According to DFT-PBEsol, the (1 0 1) facet of ditantalum silicide (Ta2Si) (I4/mcm) (3.9 Å slab) has a D(E) averaged from about 0.2 eV below to about 0.2 eV above EF of 0.861 states/eV per atom.